LAK ΔSCF on r2SCAN geometries predicts that an O atom (neighbours Zn at 1.98 Å (which has 5 O), Zn at 1.99 Å (4 O), Zn at 2.04 Å (4 O), In at 2.05 Å (5 O)) in low-density a-InGaZnO4 (ρ = 5.53 g/cm³) (non-defective cell, melt-quench realization 8) (remark: not checked against measurements; a learned potential made the glass) has a core-level O 1s binding-energy shift (relative to its element's mean in the defect-free film) of -0.06 eV. LAK ΔSCF on r2SCAN geometries predicts that an O atom (bonded to 2 W at 2.03 to 2.17 Å and 2 Zr at 2.13 to 2.20 Å; 2.4 Å from the defect's centre; 1.5 Å outside the electrode's outer plane that the polarization points towards) at interstitial H (0.4 Å outside the electrode's outer plane that the polarization points towards) in a stack of orthorhombic Hf0.5Zr0.5O2 capacitor with W(001) electrodes and 6.0 excess oxygen atoms per nm² (remark: atoms' shifts narrowly missed their lab check; one small model of the interface; the stack has a lower, rebuilt form) has a core-level O 1s binding-energy shift (relative to the same atom without the defect) of -0.17 eV. LAK ΔSCF on r2SCAN geometries gives the O atom (of those within 4 Å) whose 1s level changes most at interstitial H (charge -1) in amorphous Ga-Zn oxide (Ga:Zn = 1:2) (remark: not checked against measurements; a learned potential made the glass; without the cell's charged background, about 0.2 eV higher per unit of positive charge; some sites include a lasting rearrangement of the glass; most sites probably have a lower form) a core-level O 1s binding-energy shift (relative to its element's mean in the defect-free film, mean over 8 sites) of -0.13 eV, a core-level O 1s binding-energy shift (relative to its element's mean in the defect-free film, lowest of 8 sites) of -0.74 eV and a core-level O 1s binding-energy shift (relative to its element's mean in the defect-free film, highest of 8 sites) of 0.13 eV. LAK ΔSCF on r2SCAN geometries predicts that an added O atom (bonded to 5 Ti at 2.08 to 2.20 Å; 2.3 Å into the electrode from the electrode's outer plane) at interstitial O (2.3 Å into the electrode from the electrode's outer plane) in a stack of amorphous HfO2 between TiN(001) electrodes with 5.2 more O per nm² (remark: atoms' shifts narrowly missed their lab check; one small model of the interface; the stack has a lower, rebuilt form; includes a wider rearrangement of the stack; the shift's zero is unsure by a few tenths of an eV; includes this model's interface dipole) has a core-level O 1s binding-energy shift (relative to the mean line 3 to 5.5 Å from the metal in the amorphous HfO2 without the defect) of 0.89 eV. HSE06 ΔSCF on r2SCAN+rVV10 geometries gives an O atom (bonded to Ru; accepting 2 H bonds from N) of intact adsorbed RuO4 on amorphous Si3N4 with 4.3 NH2 and 4.3 NH per nm² (coverage 0.86 per nm²) (remark: not checked against measurements; one small patch, and a learned potential made the glass; the surface is metastable, as it has a lower form; a bond of the surface opens; less sure, as electrons probably drifted into a level that the hole pulls down) a core-level O 1s binding-energy shift (relative to O bonded to Ru in gaseous RuO4) of -4.61 eV. HSE06 ΔSCF on r2SCAN+rVV10 geometries predicts that an O atom (in CH3O; bonded to C, and to Hf of the surface; accepting 2 H bonds from O) of reacted SiMe3(OMe) (split into C3H9Si (on O) and CH3O (on Hf)) on OH-terminated m-HfO2(-111) (terminal OH: 2.3 nm⁻², bridging OH: 2.3 nm⁻²) (adsorbed at an areal density of 0.76/nm²) (remark: not checked against measurements; other products may be lower) has a core-level O 1s binding-energy shift (relative to O bonded to C and Si in gaseous SiMe3(OMe)) of -1.50 eV. PBEsol ΔSCF on r2SCAN+rVV10 geometries predicts that an O atom (bonded to 2 O) of intact adsorbed O3 on clean (100) surface of TiN (adsorbed at an areal density of 0.86/nm²) (remark: not checked against measurements; at best metastable, as a reacted form is lower) has a core-level O 1s binding-energy shift (relative to O bonded to 2 O in gaseous O3, after adding the adsorbate-free surface's work function) of -11.42 eV. r2SCAN ΔSCF on r2SCAN+rVV10 geometries gives an O atom (in ClMoO2; bonded to Mo) of the adsorbed product of the step O-H* + MoO2Cl2 → O-MoO2Cl* + HCl on hydroxylated hexagonal La2O3(0001), with 10.0 OH per nm² (coverage 0.83 per nm²) (remark: its lab check passed, but had no case like this; one of several forms of this termination; the surface is metastable, as it has a lower form; the substrate's O line converged slowly; the product may have lower forms; a little less sure, as it converged slowly) a core-level O 1s binding-energy shift (relative to the substrate's own line) of 2.43 eV and a final-state (screening) part of the O 1s shift (relative to the substrate's own line) of 0.15 eV. LAK ΔSCF on r2SCAN geometries predicts that an O atom (bonded to 2 Hf at 2.05 to 2.12 Å and 2 Ta at 2.27 to 2.49 Å; 1.8 Å into the monoclinic HfO2(001) from the electrode's outer plane) in a stack of TaN(001)/monoclinic HfO2(001)/TaN(001) (remark: atoms' shifts narrowly missed their lab check; one small model of the interface; the stack has a lower, rebuilt form; the shift's zero is unsure by a few tenths of an eV) has a core-level O 1s binding-energy shift (relative to the mean line 3 to 5.5 Å from the metal in the monoclinic HfO2(001)) of -0.28 eV. r2SCAN ΔSCF on HSE06 geometries predicts that an O atom (bonded to 3 Al at 1.77 to 1.91 Å; 2.4 Å from the defect's centre; 2.8 Å into the amorphous Al2O3 from the interface at the Ga face (0001) of GaN) at an O vacancy (charge 0; 0.8 Å into the amorphous Al2O3 from the interface at the Ga face (0001) of GaN) in a stack of Al2O3 on (0001) GaN (remark: atoms' shifts narrowly missed their lab check; one small model of the interface; the glass has partly ordered) has a core-level O 1s binding-energy shift (relative to the mean line inside the amorphous Al2O3 without the defect) of -0.72 eV. RPBE ΔSCF on r2SCAN+rVV10 geometries gives an O atom (bonded to C, and to Al and Ru of the surface) of intact adsorbed EtCOOH on clean (110) surface of RuAl (adsorbed at an areal density of 1.00/nm²) (remark: not checked against measurements) a core-level O 1s binding-energy shift (relative to O bonded to C in gaseous EtCOOH, after adding the adsorbate-free surface's work function) of -2.00 eV. r2SCAN ΔSCF on r2SCAN+rVV10 geometries predicts that an O atom (bonded to 3 Ga of the surface) of reacted O3 (split into O2 (on As and Ga) and O (on Ga)) on clean (110) surface of GaAs (adsorbed at an areal density of 0.74/nm²) (remark: not checked against measurements; other products may be lower) has a core-level O 1s binding-energy shift (relative to O bonded to O in gaseous O3) of -6.29 eV, an initial-state part of the O 1s shift (relative to O bonded to O in gaseous O3) of -2.45 eV and a final-state (screening) part of the O 1s shift (relative to O bonded to O in gaseous O3) of -3.84 eV.